First-principles data

[r2SCAN+SOC] Nb₃WC₄ in R3̄m, no. 166, (112̄0)-oriented surface, t_film = 4.7 Å (remark: doubtful: it includes the strain energy of another functional's geometry): surface energy = 3.09 J/m²
[MACE-MPA-0 (machine-learned potential)] Hf2BC3 in Imm2: elastic Debye temperature = 499.6 K
[r2SCAN+D3(BJ)] Ni2AsSe2 in P63/mmc, sheet, 2 layers: density of states within about 0.2 eV of the Fermi level = 0.470 states/eV per atom
[r2SCAN meta-GGA] CrCo5 in Amm2, (010) surface, 4.9 Å film (remark: doubtful): magnetic moment = 1.50 μB per atom
[PET-OMat-S (machine-learned potential)] Ti₂MoRh in Fm3̄m, no. 225: volume = 15.2 Å³ per atom
[r2SCAN meta-GGA] Sc5Ni4Zn in P4/mmm, (110) surface, 8.9 Å film: surface energy = 1.40 J/m²
[GGA-PBEsol] MgScIrPt in P4mm, Cd substituting for Mg, 1 in 8: substitution energy = 0.99 eV
[GGA-PBEsol] LiIO₃ in P3, no. 143, Cd on the Li site, substitution level 1/6 (remark: doubtful: the moment doesn't fit the electron count, so bands are partly filled on this k-mesh): net spin moment of the cell = 0.844 μB, largest spin moment on one atom = 0.051 μB
[HSE06 hybrid DFT] δ′-Ti₂N, (101)-oriented surface, t_film = 3.7 Å: calculated band gap = 0.00 eV
[DFT-LDA] Ni5GeS2 in I4/mmm, sheet, 2 layers: work function = 5.34 eV
[MS0] TaNbMoMn in P4mm, no. 99: density of states within about 0.2 eV of the Fermi level = 0.741 states/eV per atom, mean Fermi velocity = 4.595 10⁵ m/s
[r2SCAN meta-GGA] MgCuSb in Cmc2₁, no. 36, Sn on the Sb site, substitution level 1/8: density of states within about 0.4 eV of the Fermi level = 0.124 states/eV per atom
[r2SCAN meta-GGA] ScTeSe in Cmcm, no. 63: density of states within about 0.2 eV of the Fermi level = 0.236 states/eV per atom
[DFT-LDA] Cs2PbSn2Te4 in C2/m, neutral Pb interstitial, 27-atom cell, from the pure elements (remark: doubtful: it includes the strain energy of another functional's geometry): formation energy = 0.70 eV
[GGA-PBEsol] Ni₅Al in Pmmn, no. 59, (010)-oriented surface, t_film = 11.1 Å: surface energy = 2.76 J/m²
[PET-OMat-S (machine-learned potential)] CoPt₄Pd in P4/mmm, no. 123 (remark: without LO-TO splitting): highest zone-center phonon = 232 cm⁻¹
[DFT-LDA] WSi₂O₆ in C2/c, no. 15, (001)-oriented surface, t_film = 4.8 Å: work function = 5.52 eV
[HSE06 hybrid DFT] PtPd3Bi8 in R-3, (0001) surface, 7.8 Å film (remark: doubtful): density of states within about 0.2 eV of the Fermi level = 0.368 states/eV per atom
[r2SCAN+D3(BJ)-ATM] Ga₃Al₂BAs₆ in C2, no. 5, neutral missing Ga atom (site 2 of 3), cell size N_atoms = 72: calculated widest gap near the Fermi level = 1.057 eV, calculated gap between filled and empty levels = 0.000 eV
[DFT-LDA] MnSbSe2Br in Pnma, (010) surface, 7.9 Å film (remark: not the ground state; doubtful: it includes the strain energy of another functional's geometry): surface energy = 0.54 J/m²
[r2SCAN+rVV10] MgZrF₆ in Fm3̄m, no. 225, Bi on the Zr site, substitution level 1/4: net spin moment of the cell = 1 μB, largest spin moment on one atom = 0.195 μB
[HSE06 hybrid DFT] Ca₂Pd₆Sn in P3̄, no. 147, neutral missing Pd atom, relative to the pure elements, supercell of 27 atoms (remark: doubtful: it includes the strain energy of another functional's geometry): formation energy = 1.40 eV
[PET-OMAD-S (machine-learned potential)] Zr₅P₂Se₄ in C2/m, no. 12, Sc on the Zr site (site 1 of 3), substitution level 1/15 (remark: doubtful: it includes the strain energy of another functional's geometry): substitution energy = -0.67 eV
[r2SCAN meta-GGA] La₂Pt₃NiIn₂ in P3m1, no. 156, neutral antisite Ni on the Pt sublattice (next to 3 In, 4 La, 1 Ni and 3 Pt), relative to the pure elements, supercell of 32 atoms: formation energy = 1.37 eV
[r2SCAN+D3(BJ)] GaSe₂ in P1̄, no. 2, sheet, 2-layer stack: electron effective mass = 0.30 electron masses
[r2SCAN+rVV10] ZnSiPAs in I2₁2₁2₁, no. 24, Bi on the P site, substitution level 1/8: substitution energy = 1.81 eV
[HISS] Ag8Al in I4/mmm, (100) surface, 8.5 Å film: calculated band gap = 0.00 eV
[DFT-LDA] NbVF₆ in Fm3̄m, no. 225, neutral missing vanadium atom, cell size N_atoms = 32 (remark: not the ground state): density of states within about 0.4 eV of the Fermi level = 0.398 states/eV per atom, spin polarisation near the Fermi level = -30.26 %, net spin moment of the cell = 7.001 μB, largest spin moment on one atom = 2.401 μB
[r2SCAN+rVV10] Rb₂LiCoCl₆ in P3̄m1, no. 164: formation energy = -1.78 eV per atom
[OFR2] Ru₃Rh₂Co₅ in P3m1, no. 156, Ga on the Co site (site 5 of 5), 20% Ga-doped: density of states within about 0.4 eV of the Fermi level = 1.130 states/eV per atom, spin polarisation near the Fermi level = -7.25 %, net spin moment of the cell = 5.577 μB, largest spin moment on one atom = 1.804 μB
[GGA-PBEsol] CsRbCd₂Sb₂ in P4mm, no. 99: volume = 34.4 Å³ per atom
[GGA-PBEsol] LaMn₂SiN in Cmcm, no. 63, (100)-oriented surface, t_film = 3.8 Å (remark: not the ground state; doubtful): spin polarisation near the Fermi level = -38.97 %